Calculated properties

We ran r²SCAN on an O atom (bonded to 3 In; 3.83 Å from the defect) at two interstitial H from a split H2 (charge 0; as one H on metal and a hydroxyl; the metals nearest to either H are In at 1.9 Å, In at 2.1 Å, In at 2.6 Å, In at 2.6 Å and In at 3.1 Å) in amorphous In₂O₃ (remark: not checked against measurements; a learned potential made the glass; includes a lasting rearrangement of the glass; with the core hole its sign may differ) and found that its O 1s binding energy shift in the initial-state approximation, relative to the O mean in the pristine film is -0.35 eV and its defect-induced initial-state shift in the O 1s binding energy of the same atom is -0.16 eV.

When an O atom (bonded to 2 Ga and 1 Zn; 2.84 Å from the defect) at an O vacancy holding one H (charge +1; as H on metal; the missing O was bonded to 1 In, 1 Ga and 1 Zn; nearest metals Ga at 1.9 Å, Zn at 1.9 Å, In at 2.2 Å, Ga at 3.5 Å and Ga at 3.5 Å) in InGaZnO₄ (amorphous, quench rate = 3 K/ps) is calculated with r²SCAN (remark: not checked against measurements; a learned potential made the glass; without the cell's charged background, about 0.2 eV higher per unit of positive charge; with the core hole its sign may differ), the O 1s binding energy shift in the initial-state approximation, relative to the O mean in the pristine film is 0.28 eV and the defect-induced initial-state shift in the O 1s binding energy of the same atom is 0.18 eV.

When an O atom (bonded to 1 Ga and 3 Zn; 3.04 Å from the defect) at an O vacancy holding two H (charge +2; as one H on metal and a hydroxyl; the missing O was bonded to 4 Zn; nearest metals Zn at 1.8 Å, Zn at 2.1 Å, Zn at 2.7 Å, Zn at 2.9 Å and Ga at 3.5 Å) in amorphous 1:3:6 indium-gallium-zinc oxide is calculated with r²SCAN (remark: not checked against measurements; a learned potential made the glass; without the cell's charged background, about 0.2 eV higher per unit of positive charge; with the core hole its sign may differ), the O 1s binding energy shift in the initial-state approximation, relative to the O mean in the pristine film is -0.24 eV and the defect-induced initial-state shift in the O 1s binding energy of the same atom is 0.20 eV.

We ran r²SCAN on an O atom (bonded to 1 In and 3 Zn; 3.55 Å from the defect) at an O vacancy (charge +2; the missing O was bonded to 3 In; nearest metals In at 2.1 Å, In at 2.3 Å, In at 2.4 Å, In at 3.0 Å and In at 3.2 Å) in amorphous 5:1:6 indium-gallium-zinc oxide (remark: not checked against measurements; a learned potential made the glass; without the cell's charged background, about 0.2 eV higher per unit of positive charge; with the core hole its sign may differ) and found that its O 1s binding energy shift in the initial-state approximation, relative to the O mean in the pristine film is 0.50 eV and its defect-induced initial-state shift in the O 1s binding energy of the same atom is 0.31 eV.

When an O atom (bonded to 2 Ga and 1 Zn; 3.99 Å from the defect) at an O vacancy holding one H (charge -1; as H on metal; the missing O was bonded to 1 In and 2 Ga; nearest metals Ga at 1.8 Å, Ga at 2.0 Å, In at 2.5 Å, Zn at 3.3 Å and Ga at 3.4 Å) in amorphous 1:4:1 indium-gallium-zinc oxide is calculated with r²SCAN (remark: not checked against measurements; a learned potential made the glass; it may ionize in a larger cell; metals trap two of the electrons, and in HSE06 such forms are almost never as stable as charge +1; without the cell's charged background, about 0.2 eV higher per unit of positive charge; with the core hole its sign may differ), the O 1s binding energy shift in the initial-state approximation, relative to the O mean in the pristine film is 0.11 eV and the defect-induced initial-state shift in the O 1s binding energy of the same atom is 0.07 eV.

When an O atom (bonded to 1 In and 2 Ga; 2.89 Å from the defect) at an O vacancy holding one H (charge -1; as H on metal; the missing O was bonded to 2 In, 1 Ga and 1 Zn; nearest metals Ga at 1.8 Å, In at 2.1 Å, In at 2.2 Å, Zn at 2.2 Å and In at 3.5 Å) in amorphous 5:1:3 indium-gallium-zinc oxide is calculated with r²SCAN (remark: not checked against measurements; a learned potential made the glass; it may ionize in a larger cell; metals trap two of the electrons, and in HSE06 such forms are almost never as stable as charge +1; without the cell's charged background, about 0.2 eV higher per unit of positive charge; with the core hole its sign may differ), the O 1s binding energy shift in the initial-state approximation, relative to the O mean in the pristine film is 0.44 eV and the defect-induced initial-state shift in the O 1s binding energy of the same atom is -0.09 eV.

When an O atom (bonded to 1 In and 2 Ga; 2.92 Å from the defect) at an O vacancy holding two H (charge +2; as one H on metal and a hydroxyl; the missing O was bonded to 1 In and 2 Ga; nearest metals Ga at 1.8 Å, In at 2.2 Å, Ga at 2.5 Å, Ga at 3.4 Å and Ga at 3.8 Å) in amorphous 2:3:1 indium-gallium-zinc oxide is calculated with r²SCAN (remark: not checked against measurements; a learned potential made the glass; without the cell's charged background, about 0.2 eV higher per unit of positive charge; with the core hole its sign may differ), the O 1s binding energy shift in the initial-state approximation, relative to the O mean in the pristine film is 0.24 eV and the defect-induced initial-state shift in the O 1s binding energy of the same atom is -0.01 eV.

We ran r²SCAN on an O atom (bonded to 1 In and 2 Ga; 3.75 Å from the defect) at an O vacancy (charge 0; the missing O was bonded to 2 In and 1 Ga; nearest metals Ga at 1.6 Å, In at 1.9 Å, In at 2.6 Å, Ga at 3.1 Å and In at 3.6 Å) in amorphous In-Ga oxide (In:Ga = 2:1) (remark: not checked against measurements; a learned potential made the glass; with the core hole its sign may differ) and found that its O 1s binding energy shift in the initial-state approximation, relative to the O mean in the pristine film is -0.31 eV and its defect-induced initial-state shift in the O 1s binding energy of the same atom is -0.05 eV.

We ran r²SCAN on an O atom (bonded to 3 In; 3.39 Å from the defect) at an O vacancy holding one H (charge -1; as H on metal; the missing O was bonded to 4 In; nearest metals In at 2.0 Å, In at 2.0 Å, In at 2.5 Å, In at 2.5 Å and Zn at 3.4 Å) in amorphous 10:1:1 indium-gallium-zinc oxide (remark: not checked against measurements; a learned potential made the glass; it may ionize in a larger cell; metals trap two of the electrons, and in HSE06 such forms are almost never as stable as charge +1; without the cell's charged background, about 0.2 eV higher per unit of positive charge; with the core hole its sign may differ) and found that its O 1s binding energy shift in the initial-state approximation, relative to the O mean in the pristine film is -0.31 eV and its defect-induced initial-state shift in the O 1s binding energy of the same atom is 0.03 eV.

When an O atom (bonded to 1 In and 3 Zn; 3.26 Å from the defect) at an O vacancy (charge +2; the missing O was bonded to 2 In and 2 Zn; nearest metals In at 2.4 Å, In at 2.4 Å, Zn at 2.5 Å, Zn at 2.5 Å and Zn at 2.8 Å) in amorphous In-Zn oxide (In:Zn = 1:2) is calculated with r²SCAN (remark: not checked against measurements; a learned potential made the glass; includes a lasting rearrangement of the glass; without the cell's charged background, about 0.2 eV higher per unit of positive charge; with the core hole its sign may differ), the O 1s binding energy shift in the initial-state approximation, relative to the O mean in the pristine film is 0.00 eV and the defect-induced initial-state shift in the O 1s binding energy of the same atom is 0.14 eV.

When an O atom (bonded to 1 In and 3 Zn; to 3 Zn without the defect; 2.47 Å from the defect) at interstitial H (charge -1; as a hydroxyl; nearest metals In at 2.6 Å, Zn at 2.7 Å, In at 2.7 Å, Zn at 2.9 Å and Zn at 2.9 Å) in amorphous In-Zn-O with In:Zn = 1:3 is calculated with r²SCAN (remark: not checked against measurements; a learned potential made the glass; it may ionize in a larger cell; metals trap two of the electrons, and in HSE06 such forms are almost never as stable as charge +1; includes a lasting rearrangement of the glass; without the cell's charged background, about 0.2 eV higher per unit of positive charge; with the core hole its sign may differ), the O 1s binding energy shift in the initial-state approximation, relative to the O mean in the pristine film is -0.04 eV and the defect-induced initial-state shift in the O 1s binding energy of the same atom is 0.61 eV.

We ran r²SCAN on an O atom (bonded to 3 Ga; 3.34 Å from the defect) at interstitial H (charge -1; as a hydroxyl; nearest metals Ga at 2.5 Å, Ga at 2.6 Å, Ga at 3.1 Å, Ga at 3.1 Å and Ga at 3.2 Å) in amorphous Ga₂O₃ (remark: not checked against measurements; a learned potential made the glass; metals trap two of the electrons; includes a lasting rearrangement of the glass; without the cell's charged background, about 0.2 eV higher per unit of positive charge; with the core hole its sign may differ) and found that its O 1s binding energy shift in the initial-state approximation, relative to the O mean in the pristine film is -0.15 eV and its defect-induced initial-state shift in the O 1s binding energy of the same atom is -0.07 eV.